Simulation summary

Compound & Space group & Case & Functional & Remark & Result \\
\hline
orthorhombic PtMo & Pmma, no. 51 & +3.6% shear strain between [010] and [001] & DFT (r2SCAN) & - & density of electronic states g(E) within roughly 0.2 eV on either side of the Fermi level 0.654 states/eV per atom; average Fermi velocity 4.026 10⁵ m/s; strain energy per atom 8.248 meV per atom; shear stress 4.759 GPa \\
tetragonal AlPdHf4 & I422, no. 97 & - & DFT (r2SCAN) & - & density of electronic states g(E) within roughly 0.2 eV on either side of the Fermi level 0.966 states/eV per atom; Voigt–Reuss–Hill shear modulus 23.82 GPa; Young's modulus (Voigt–Reuss–Hill average) 67.29 GPa; C11 168.8 GPa; C12 111.8 GPa; C13 108.0 GPa \\
monoclinic IrCo2V3 & C2/m, no. 12 & - & DFT (PBEsol) & - & density of electronic states g(E) within roughly 0.2 eV on either side of the Fermi level 1.134 states/eV per atom \\
orthorhombic CuLa2Si & Pmmm, no. 47 & - & DFT (PBEsol) & - & density of electronic states g(E) within roughly 0.2 eV on either side of the Fermi level 0.791 states/eV per atom; Voigt–Reuss–Hill shear modulus 25.09 GPa; Young's modulus (Voigt–Reuss–Hill average) 66.25 GPa; direction-averaged ωp 3.836 eV; directionally averaged resistivity–mean free path product 16.43 10⁻¹⁶ Ω m²; Voigt-Reuss-Hill Poisson ratio ν_VRH 0.320 \\
hexagonal Au3Nb4 & P6/mmm, no. 191 & on the lattice of Nb4Cu3 & vdW-DF-cx & doubtful & density of electronic states g(E) within roughly 0.2 eV on either side of the Fermi level 0.757 states/eV per atom \\
Ag4BC & P4/mmm & - & HISS & - & density of electronic states g(E) within roughly 0.2 eV on either side of the Fermi level 0.386 states/eV per atom \\
trigonal TaZr2SiC4 & P3m1, no. 156 & +3% biaxial strain in the (11-20) plane, other dimensions held & DFT (r2SCAN) & - & density of electronic states g(E) within roughly 0.2 eV on either side of the Fermi level 0.408 states/eV per atom; strain energy per atom 30.43 meV per atom; average in-plane normal stress (+ tensile, − compressive) 10.61 GPa \\
tetragonal In2Ru3Ta & P4/mmm, no. 123 & - & MS-B86bl & - & density of electronic states g(E) within roughly 0.2 eV on either side of the Fermi level 0.420 states/eV per atom \\
ZrVRu2 & P4/mmm & - & DFT (r2SCAN) & - & density of electronic states g(E) within roughly 0.2 eV on either side of the Fermi level 1.154 states/eV per atom; average Fermi velocity 2.412 10⁵ m/s; directionally averaged resistivity–mean free path product 9.487 10⁻¹⁶ Ω m²; resistivity–mean free path product in the basal plane 10.84 10⁻¹⁶ Ω m²; ρλ along the c-axis 7.588 10⁻¹⁶ Ω m² \\
orthorhombic AgRe3 & Cmmm, no. 65 & - & vdW-DF-cx & - & density of electronic states g(E) within roughly 0.2 eV on either side of the Fermi level 0.759 states/eV per atom; average Fermi velocity 5.522 10⁵ m/s \\
cubic Ru3V & Pm-3m, no. 221 & - & r2SCAN+SOC & - & density of electronic states g(E) within roughly 0.2 eV on either side of the Fermi level 1.112 states/eV per atom \\
monoclinic Se & C2/m, no. 12 & at 4 GPa & r2SCAN+D3(BJ) & - & density of electronic states g(E) within roughly 0.2 eV on either side of the Fermi level 0.304 states/eV per atom \\
trigonal V2Nb4C3 & P31m, no. 157 & - & HISS & - & density of electronic states g(E) within roughly 0.2 eV on either side of the Fermi level 0.244 states/eV per atom \\
hexagonal FeS & P63/mmc, no. 194 & - & DFT (r2SCAN) & - & density of electronic states g(E) within roughly 0.2 eV on either side of the Fermi level 0.816 states/eV per atom \\
SrMgCu2Ga2 & P-3m1 & - & LDA (VWN) & - & density of electronic states g(E) within roughly 0.2 eV on either side of the Fermi level 0.395 states/eV per atom \\
tetragonal PtTe & P42/mmc, no. 131 & - & rev-vdW-DF2 & - & density of electronic states g(E) within roughly 0.2 eV on either side of the Fermi level 0.207 states/eV per atom \\
hexagonal HfN & P-62m, no. 189 & - & DFT (r2SCAN) & - & density of electronic states g(E) within roughly 0.2 eV on either side of the Fermi level 0.533 states/eV per atom \\
orthorhombic Sn2InCuBa & Imm2, no. 44 & on the lattice of BaPtInSn2 & DFT (PBEsol) & - & density of electronic states g(E) within roughly 0.2 eV on either side of the Fermi level 0.301 states/eV per atom; direction-averaged ωp 3.961 eV; directionally averaged resistivity–mean free path product 23.66 10⁻¹⁶ Ω m² \\
orthorhombic InPt3 & Cmmm, no. 65 & - & DFT (r2SCAN) & - & density of electronic states g(E) within roughly 0.2 eV on either side of the Fermi level 0.471 states/eV per atom; average Fermi velocity 4.803 10⁵ m/s; direction-averaged ωp 4.917 eV; directionally averaged resistivity–mean free path product 12.89 10⁻¹⁶ Ω m² \\
cubic GaCu2Zr & Fm-3m, no. 225 & - & DFT (PBEsol) & - & density of electronic states g(E) within roughly 0.2 eV on either side of the Fermi level 0.294 states/eV per atom; average Fermi velocity 7.504 10⁵ m/s; Voigt–Reuss–Hill shear modulus 41.12 GPa; Young's modulus (Voigt–Reuss–Hill average) 112.7 GPa; C11 177.1 GPa; C12 127.9 GPa \\
Hf2CSi & P63/mmc & - & DFT (PBEsol) & - & density of electronic states g(E) within roughly 0.2 eV on either side of the Fermi level 0.312 states/eV per atom; Voigt–Reuss–Hill shear modulus 113.3 GPa; Young's modulus (Voigt–Reuss–Hill average) 279.1 GPa; C11 300.6 GPa; C12 87.99 GPa; C13 118.9 GPa \\
tetragonal Ga2CuLaAg & I-4m2, no. 119 & on the lattice of MgLaCuGa2 & DFT (PBEsol) & - & density of electronic states g(E) within roughly 0.2 eV on either side of the Fermi level 0.768 states/eV per atom; direction-averaged ωp 4.895 eV; in-plane Drude plasma frequency 4.691 eV; c-axis unscreened plasma energy 5.279 eV; directionally averaged resistivity–mean free path product 11.99 10⁻¹⁶ Ω m²; resistivity–mean free path product in the basal plane 12.90 10⁻¹⁶ Ω m² \\
tetragonal AgPd2V & P4/mmm, no. 123 & - & hybrid DFT (HSE06) & - & density of electronic states g(E) within roughly 0.2 eV on either side of the Fermi level 0.475 states/eV per atom; average Fermi velocity 6.712 10⁵ m/s \\
YNiGa & P-6m2 & - & rSCAN & - & density of electronic states g(E) within roughly 0.2 eV on either side of the Fermi level 0.730 states/eV per atom; average Fermi velocity 4.766 10⁵ m/s \\
CaPtAuIn & R3m & - & r2SCAN+SOC & - & density of electronic states g(E) within roughly 0.2 eV on either side of the Fermi level 0.405 states/eV per atom; average Fermi velocity 7.778 10⁵ m/s \\
trigonal MoSiN2 & P3m1, no. 156 & - & DFT (PBEsol) & - & density of electronic states g(E) within roughly 0.2 eV on either side of the Fermi level 0.153 states/eV per atom; average Fermi velocity 1.306 10⁵ m/s; Voigt–Reuss–Hill shear modulus 119.7 GPa; Young's modulus (Voigt–Reuss–Hill average) 313.8 GPa; C11 423.7 GPa; C12 259.3 GPa \\
tetragonal Pt2OsV & P4/mmm, no. 123 & - & WC & - & density of electronic states g(E) within roughly 0.2 eV on either side of the Fermi level 0.908 states/eV per atom; average Fermi velocity 3.536 10⁵ m/s; spin polarization around the Fermi energy 33.32 %; highest spin moment of any atom 0.429 μ_B \\
monoclinic In2AgAu & Pm, no. 6 & - & DFT (PBEsol) & doubtful: it relaxed to a cell whose proportions differ from the given one's by over 8% & density of electronic states g(E) within roughly 0.2 eV on either side of the Fermi level 0.286 states/eV per atom; average Fermi velocity 10.94 10⁵ m/s; Voigt–Reuss–Hill shear modulus 21.64 GPa; Young's modulus (Voigt–Reuss–Hill average) 59.60 GPa; direction-averaged ωp 7.534 eV; directionally averaged resistivity–mean free path product 10.83 10⁻¹⁶ Ω m² \\
hexagonal AgTi6Te2 & P-62m, no. 189 & - & SCAN & doubtful: the average over energy may be far from the value at the Fermi level itself, and can even change the other way & density of electronic states g(E) within roughly 0.2 eV on either side of the Fermi level 0.643 states/eV per atom \\
trigonal Nb2C & P-3m1, no. 164 & +2.4% biaxial strain in the (10-10) plane, other dimensions held & MS-B86bl & - & density of electronic states g(E) within roughly 0.2 eV on either side of the Fermi level 0.389 states/eV per atom; average Fermi velocity 3.014 10⁵ m/s; strain energy per atom 25.10 meV per atom; average in-plane normal stress (+ tensile, − compressive) 11.50 GPa \\
tetragonal InAuPt2 & P4/mmm, no. 123 & - & WC & - & density of electronic states g(E) within roughly 0.2 eV on either side of the Fermi level 0.183 states/eV per atom; average Fermi velocity 4.962 10⁵ m/s \\
ScIn3 & I4/mmm & - & DFT (PBEsol) & - & density of electronic states g(E) within roughly 0.2 eV on either side of the Fermi level 0.561 states/eV per atom; average Fermi velocity 6.682 10⁵ m/s; direction-averaged ωp 5.691 eV; in-plane Drude plasma frequency 5.537 eV; c-axis unscreened plasma energy 5.988 eV; directionally averaged resistivity–mean free path product 10.91 10⁻¹⁶ Ω m² \\